First-principles data

Cu2O(100) with 5.6 bridging OH per nm² (a model of copper's native oxide), reaction Ru(cymene)(chd) → Ru(cymene)* + chd (with one of the surface's OH pulled off it and onto the Ru in the product's settled form; Ru(cymene)(chd) = (1,3-cyclohexadiene)(p-cymene)ruthenium), 1.43 nm² cell, gas at 10 Pa by transition-state theory on rev-vdW-DF2//r2SCAN+rVV10 (remark: this method missed its lab check on sticking probabilities; a higher saddle may lie on the way; a lower path may exist; crowded by its periodic images; the saddle may be that of another motion; with estimated vibrations) => log10 of the net rate per site in s⁻¹, ignoring competing reactions (150 °C) -21.2, log10 of the net rate per site in s⁻¹, ignoring competing reactions (250 °C) -17.7, log10 of the net rate per site in s⁻¹, ignoring competing reactions (350 °C) -15.4, log10 of the net rate per site in s⁻¹, ignoring competing reactions (450 °C) -13.7
clean W(110) surface, reaction Hf(NEtMe)4 → Hf(NEtMe)3* + NEtMe* (Hf(NEtMe)4 = tetrakis(ethylmethylamido)hafnium) at a full inhibitor layer of (dimethylamino)trimethylsilane (bound by SiMe3(NMe2) → SiC5H14N* + ½ H2; 2.0 per nm²), surface cell area 1.48 nm², p = 10 Pa by transition-state theory on rev-vdW-DF2//r2SCAN+rVV10 (remark: not checked against measurements; its electronic state is in doubt; the inhibitors move aside, over an unknown barrier; the product can fall back, so it assumes a further step that takes 1 s; with estimated vibrations) => log10 of the net rate per site in s⁻¹, ignoring competing reactions (150 °C) -29.9, log10 of the net rate per site in s⁻¹, ignoring competing reactions (250 °C) -28.1, log10 of the net rate per site in s⁻¹, ignoring competing reactions (350 °C) -26.8
clean Ru(0001) surface, reaction CoCp(CO)2 → CoCp(CO)2* (between the inhibitors; CoCp(CO)2 = dicarbonyl(cyclopentadienyl)cobalt) at a full inhibitor layer of bis(dimethylamino)dimethylsilane (bound by SiMe2(NMe2)2 → SiC6H17N2* + ½ H2; 1.9 per nm²), surface cell area 1.57 nm², p = 10 Pa by transition-state theory on optB88-vdW//r2SCAN+rVV10 (remark: not checked against measurements; from a constrained structure, not a true saddle; the inhibitors move aside, over an unknown barrier; the top may be a constrained point on the way into the layer; with estimated vibrations) => log10 of the net rate per site in s⁻¹, ignoring competing reactions (150 °C) 1.4, log10 of the net rate per site in s⁻¹, ignoring competing reactions (250 °C) -0.7, log10 of the net rate per site in s⁻¹, ignoring competing reactions (350 °C) -2.9
amorphous SiO2 with 4.1 OH per nm², reaction nPrCOOH → C4H7O2* + H* (by O-H scission, opening one of the surface's Si-O bonds; nPrCOOH = butanoic acid), 1.45 nm² cell, gas at 10 Pa by transition-state theory on HSE06-D3(BJ)//r2SCAN+rVV10 (remark: r2SCAN+rVV10 missed its lab check on sticking probabilities; one patch of a glass that a learned potential made; the product can fall back, so it assumes a further step that takes 1 s; the slab has a lower form; with estimated vibrations) => log10 of the net rate per site in s⁻¹, ignoring competing reactions (150 °C) -6.9, log10 of the net rate per site in s⁻¹, ignoring competing reactions (250 °C) -7.7, log10 of the net rate per site in s⁻¹, ignoring competing reactions (350 °C) -8.8, log10 of the net rate per site in s⁻¹, ignoring competing reactions (450 °C) -9.6
amorphous Si3N4 with 4.3×10¹⁴ cm⁻² NH2 and 4.3×10¹⁴ cm⁻² NH, reaction BuSH → SBu* + H* (by S-H scission, opening one of the surface's Si-N bonds; BuSH = butanethiol), surface cell area 1.16 nm², p = 10 Pa by transition-state theory on r2SCAN+rVV10 (remark: this method missed its lab check on sticking probabilities; its edge-sharing tetrahedra may be unusually reactive; one patch of a glass that a learned potential made; the product can fall back, so it assumes a further step that takes 1 s; the slab has a lower form; with estimated vibrations) => log10 of the net rate per site in s⁻¹, ignoring competing reactions (150 °C) -6.9, log10 of the net rate per site in s⁻¹, ignoring competing reactions (250 °C) -8.3, log10 of the net rate per site in s⁻¹, ignoring competing reactions (350 °C) -9.3, log10 of the net rate per site in s⁻¹, ignoring competing reactions (450 °C) -9.9
clean Cu(100) surface, reaction H2 → H* + H*, surface cell area 1.01 nm², p = 10 Pa by transition-state theory on r2SCAN+rVV10 (remark: this method missed its lab check on barriers; assumes that the H is carried off) => log10 of the net rate per site in s⁻¹, ignoring competing reactions (150 °C) 0.9, log10 of the net rate per site in s⁻¹, ignoring competing reactions (250 °C) 1.3, log10 of the net rate per site in s⁻¹, ignoring competing reactions (350 °C) 1.5, log10 of the net rate per site in s⁻¹, ignoring competing reactions (450 °C) 1.8
a-MoO3 with 4.1 OH/nm² (Mo native oxide model), reaction O-H* + Ru(EtCp)2 → O-Ru(EtCp)* + EtCpH (Ru(EtCp)2 = bis(ethylcyclopentadienyl)ruthenium), surface cell area 1.46 nm², p = 10 Pa by transition-state theory on rev-vdW-DF2//r2SCAN+rVV10 (remark: this method missed its lab check on sticking probabilities; an electron probably moves on adsorption; its electronic state is in doubt; one patch of a glass that a learned potential made; the adsorbed molecule is an ion) => log10 of the net rate per site in s⁻¹, ignoring competing reactions (150 °C) -3.0, log10 of the net rate per site in s⁻¹, ignoring competing reactions (250 °C) -2.2, log10 of the net rate per site in s⁻¹, ignoring competing reactions (350 °C) -2.0, log10 of the net rate per site in s⁻¹, ignoring competing reactions (450 °C) -1.9
a-HfO2 (6.7 OH/nm²), reaction [I]* + Hf(NMe2)4 → NMe2* + [I]Hf(NMe2)3 (Hf(NMe2)4 = tetrakis(dimethylamido)hafnium) at a full inhibitor layer of iodoethane (bound by EtI → C2H5* + I*; 1.7 per nm²), surface cell area 1.19 nm², p = 10 Pa by transition-state theory on ωB97M-V//r2SCAN+rVV10 (remark: not checked against measurements; crowded by its periodic images; from a constrained structure, not a true saddle; one patch of a glass that a learned potential made; other bonds change too; the adsorbed product is only the whole precursor, with a bridging ligand; the constraint may raise the top; with estimated vibrations) => log10 of the net rate per site in s⁻¹, ignoring competing reactions (150 °C) -2.9, log10 of the net rate per site in s⁻¹, ignoring competing reactions (250 °C) -3.8, log10 of the net rate per site in s⁻¹, ignoring competing reactions (350 °C) -4.5
a-Al2O3 (7.2 OH/nm²), reaction OH* + imidazole → N2C3H3* + H2O, surface cell area 1.11 nm², p = 10 Pa by transition-state theory on optB88-vdW//r2SCAN+rVV10 (remark: r2SCAN+rVV10 missed its lab check on sticking probabilities; one patch of a glass that a learned potential made; other bonds change too; the slab has a lower form) => log10 of the net rate per site in s⁻¹, ignoring competing reactions (150 °C) -12.1, log10 of the net rate per site in s⁻¹, ignoring competing reactions (250 °C) -6.7, log10 of the net rate per site in s⁻¹, ignoring competing reactions (350 °C) -4.2, log10 of the net rate per site in s⁻¹, ignoring competing reactions (450 °C) -3.2
a-TiO2 (4.1 OH/nm²), reaction MoCl5 → MoCl4* + Cl* at a full inhibitor layer of aniline (bound by aniline + OH* → C6H6N* + H2O; 2.7 per nm²), less one molecule per cell,, surface cell area 1.46 nm², p = 10 Pa by transition-state theory on r2SCAN+rVV10 (remark: not checked against measurements; one patch of a glass that a learned potential made; the product can fall back, so it assumes a further step that takes 1 s; with estimated vibrations) => log10 of the net rate per site in s⁻¹, ignoring competing reactions (250 °C) -2.7, log10 of the net rate per site in s⁻¹, ignoring competing reactions (400 °C) -3.6, log10 of the net rate per site in s⁻¹, ignoring competing reactions (550 °C) -5.5
clean Mo(110) surface, reaction SiH3(NiPr2) → SiH3* + NiPr2* (SiH3(NiPr2) = (diisopropylamino)silane) at a full inhibitor layer of butanethiol (bound by BuSH → C4H9S* + ½ H2; 5.9 per nm²), surface cell area 1.54 nm², p = 10 Pa by transition-state theory on optB88-vdW//r2SCAN+rVV10 (remark: not checked against measurements; a structure isn't fully relaxed; from a constrained structure, not a true saddle; the final products' energy is unknown; the inhibitors move aside, over an unknown barrier; with estimated vibrations) => log10 of the net rate per site in s⁻¹, ignoring competing reactions (150 °C) -70.7, log10 of the net rate per site in s⁻¹, ignoring competing reactions (250 °C) -57.5, log10 of the net rate per site in s⁻¹, ignoring competing reactions (350 °C) -48.5
amorphous WO3 with 4.1 OH per nm² (a model of tungsten's native oxide), reaction HfCpCl3 → Hf(C5H5)Cl2* + Cl* (HfCpCl3 = trichloro(cyclopentadienyl)hafnium), 1.46 nm² cell, gas at 10 Pa by transition-state theory on optB88-vdW//r2SCAN+rVV10 (remark: r2SCAN+rVV10 missed its lab check on sticking probabilities; one patch of a glass that a learned potential made; the product can fall back, so it assumes a further step that takes 1 s; with estimated vibrations) => log10 of the net rate per site in s⁻¹, ignoring competing reactions (150 °C) -13.7, log10 of the net rate per site in s⁻¹, ignoring competing reactions (250 °C) -13.9, log10 of the net rate per site in s⁻¹, ignoring competing reactions (350 °C) -14.2, log10 of the net rate per site in s⁻¹, ignoring competing reactions (450 °C) -14.4
bare TiN(100), reaction C2H3O2* → C2H3O* + O* at a full inhibitor layer of acetic acid (bound by AcOH → C2H3O2* + ½ H2; 5.6 per nm²), 1.78 nm² cell by transition-state theory on rev-vdW-DF2//r2SCAN+rVV10 (remark: r2SCAN+rVV10 missed its lab check on layers' densities and losses; faster ways of decomposing weren't searched; the product can fall back, so it assumes a further step that takes 1 s; the products may lie far above their lowest places) => log10 of the net rate per site in s⁻¹, ignoring competing reactions (150 °C) -24.8, log10 of the net rate per site in s⁻¹, ignoring competing reactions (250 °C) -20.1, log10 of the net rate per site in s⁻¹, ignoring competing reactions (350 °C) -16.8, log10 of the net rate per site in s⁻¹, ignoring competing reactions (450 °C) -14.5
bare TiSi2(001) in the C54 phase, reaction [CH3O]* + Ru(tmm)(CO)3 → [CH3O]Ru(tmm)(CO)2* + CO (Ru(tmm)(CO)3 = tricarbonyl(trimethylenemethane)ruthenium) at a full inhibitor layer of trimethoxy(propyl)silane (bound by Si(nPr)(OMe)3 → SiC5H13O2* + CH3O*; 1.3 per nm²), surface cell area 1.57 nm², p = 10 Pa by transition-state theory on optB88-vdW//r2SCAN+rVV10 (remark: not checked against measurements; a higher saddle may lie on the way; a spectator ligand has slipped on or left its metal; an unconfirmed saddle; other bonds change too; the by-product is still bonded; the separated products may be too high; the slab has a lower form; with estimated vibrations) => log10 of the net rate per site in s⁻¹, ignoring competing reactions (150 °C) -11.4, log10 of the net rate per site in s⁻¹, ignoring competing reactions (250 °C) -9.2, log10 of the net rate per site in s⁻¹, ignoring competing reactions (350 °C) -7.6